First-principles data

graphite (C) (P63/mmc) (+3.38% shear strain between [1-100] and [11-20]) was studied in GFN1-xTB (tight binding), where its E_strain equals 12.67 meV atom⁻¹ and its shearing stress equals 14.05 GPa.

trigonal In2AuPd2Ag (P3m1, #156) (+1.6% biaxial strain parallel to (11-20), zero out-of-plane strain) was studied in PET-OMAD-S (machine-learned potential), where its E_strain equals 7.343 meV atom⁻¹ and its mean in-plane stress σ_∥ (positive = tensile) equals 4.107 GPa.

Within PET-MAD-S 1.6 (machine-learned potential), orthorhombic VHf2CN2 (Immm, #71) (+1.2% biaxial strain parallel to (001)) is found to have an E_strain of 4.929 meV atom⁻¹ and a mean in-plane stress σ_∥ (positive = tensile) of 5.861 GPa.

rhombohedral AlGaO3 (R3c, #161) (-3% biaxial strain parallel to (0001)) was studied in PET-OMat-S (machine-learned potential), where its E_strain equals 26.67 meV atom⁻¹ and its mean in-plane stress σ_∥ (positive = tensile) equals -15.91 GPa.

trigonal Sn4S7Se (P3m1, #156) (+2.4% biaxial strain parallel to (0001), zero out-of-plane strain) was studied in PET-MAD-S 1.6+D3(BJ) (machine-learned potential), where its E_strain equals 13.64 meV atom⁻¹ and its mean in-plane stress σ_∥ (positive = tensile) equals 3.728 GPa.

Within revPBE, L12 InPt3 (+1.6% biaxial strain parallel to (111), zero out-of-plane strain) (remark: doubtful: it includes the strain energy of another functional's geometry) is found to have an E_strain of -25.63 meV atom⁻¹.

Within PBE, orthorhombic TiHfSrBaO6 (Pmmm, #47) (+1% biaxial strain parallel to (001)) is found to have an E_strain of 2.588 meV atom⁻¹ and a mean in-plane stress σ_∥ (positive = tensile) of 3.173 GPa.

oldhamite (CaS) (-0.75% biaxial strain parallel to (001)) was studied in PET-MAD-S 1.6 (machine-learned potential), where its E_strain equals 1.245 meV atom⁻¹ and its mean in-plane stress σ_∥ (positive = tensile) equals -1.167 GPa.

Within MACE-MPA-0 (machine-learned potential), monoclinic Al6AgAuHf4 (C2/m, #12) (-1% biaxial strain parallel to (001)) is found to have an E_strain of 3.215 meV atom⁻¹ and a mean in-plane stress σ_∥ (positive = tensile) of -2.962 GPa.

monoclinic GeCN2O (P21, #4) (applied [100]–[010] shear of +0.75%) was studied in PBEsol, where its E_strain equals 0.173 meV atom⁻¹ and its shearing stress equals 0.771 GPa.

GaInN2 (R-3m) (-3.6% biaxial strain in the (0001) plane, other dimensions held) was studied in PBEsol, where its E_strain equals 49.47 meV atom⁻¹ and its mean in-plane stress σ_∥ (positive = tensile) equals -21.52 GPa.

orthorhombic MoWO6 (Amm2, #38) (-1% biaxial strain parallel to (001)) was studied in CHGNet 0.3.0 (machine-learned potential), where its E_strain equals 2.138 meV atom⁻¹ and its mean in-plane stress σ_∥ (positive = tensile) equals -2.365 GPa.

monoclinic AlZnEuP2 (P21/m, #11) (uniaxial strain ∥ [010]: +0.75%) was studied in SevenNet-0 (machine-learned potential), where its E_strain equals 0.223 meV atom⁻¹ and its uniaxial stress (+ tensile, − compressive) equals 0.472 GPa.

Within PBEsol, hexagonal Ge3Si3N8 (P-6, #174) (-0.75% biaxial strain parallel to (0001)) (remark: doubtful) is found to have an E_strain of 2.232 meV atom⁻¹ and an orientationally averaged effective hole mass (harmonic average) of 7.672 m₀.

monoclinic Sn2CdPbS4 (C2/m, #12) (-2.25% biaxial strain parallel to (100), zero out-of-plane strain) was studied in PBEsol, where its E_strain equals 11.03 meV atom⁻¹ and its mean in-plane stress σ_∥ (positive = tensile) equals -3.399 GPa.

Within PET-OMat-S (machine-learned potential), tetragonal NiZr2 (I4/mcm, #140) (+2.4% biaxial strain parallel to (001)) is found to have an E_strain of 11.75 meV atom⁻¹ and a mean in-plane stress σ_∥ (positive = tensile) of 4.181 GPa.